With r2SCAN+rVV10, we obtain for a surface Si atom (bonded to 3 Si, and to Si of the adsorbate; level with the adsorbate-free surface's top heavy atom) beside the adsorbed product of the step Si-H* + SiCl4 → Si-SiCl3* + HCl on Si(100)-(2×1), with one H on each dimer atom (coverage 0.85 per nm²) (remark: the product may have lower forms) a shortest Si–Si bond length of 2.36 Å, a longest Si–Si bond of 2.41 Å and a bond distance r(Si–Si) to the adsorbate of 2.32 Å.